{"compound": "monoclinic Ni4B4ClF19", "space_group": "C2", "method": "rVV10", "remark": "not the ground state", "largest on-site spin moment [μ_B]": 1.745}
{"compound": "tetragonal Cr-Cu compound CrCu8", "space_group": "I4/mmm", "method": "OFR2", "electronic density of states near the Fermi level (within about 0.2 eV) [states/eV per atom]": 0.370, "near-E_F spin polarization [%]": -4.09, "largest on-site spin moment [μ_B]": 3.474}
{"compound": "monoclinic cadmium mercury sulfide Cd2HgS3", "space_group": "Cm", "method": "DFT-HSE06", "computed largest eigenvalue gap in the neighborhood of the Fermi level [eV]": 1.544, "computed energy gap between occupied and unoccupied states [eV]": 1.544}
{"compound": "trigonal scandium gallium oxide Sc9Ga3O2", "space_group": "P-3m1", "system": "gallium-site aluminum (Al_{Ga}) (site 2 of 2), 1 in 6", "method": "DFT-HSE06", "electronic density of states near the Fermi level (within about 0.4 eV) [states/eV per atom]": 0.710}
{"compound": "orthorhombic ZnGeN2", "space_group": "Pna21", "system": "Sn substituting for Ge, 1 in 8", "method": "LAK", "remark": "doubtful: it includes the strain energy of another functional's geometry", "substitution energy [eV]": 0.98}
{"compound": "tetragonal Sr-Cu-Ga-Sn compound Sr2Cu4GaSn3", "space_group": "P-4m2", "system": "neutral tin vacancy (V_{Sn}) (5-fold site), 30-atom cell, from the pure elements", "method": "rev-vdW-DF2", "remark": "doubtful: it includes the strain energy of another functional's geometry", "energy of formation [eV]": 1.48}
{"compound": "diamond cubic Si", "system": "substitutional iridium (Ir_{Si}), 1 in 54", "method": "PBEsol+SOC", "remark": "doubtful: the moment doesn't fit the electron count, so bands are partly filled on this k-mesh", "cell spin magnetic moment [μ_B]": 0.732, "largest on-site spin moment [μ_B]": 0.187, "largest single-atom μ_orb (magnitude) [μ_B]": 0.057}
{"compound": "cubic iridium silicide Ir2Si", "space_group": "Fm-3m", "method": "DFT-PBEsol", "remark": "without LO-TO splitting", "maximum zone-center phonon frequency (no LO-TO splitting) [cm^-1]": 390}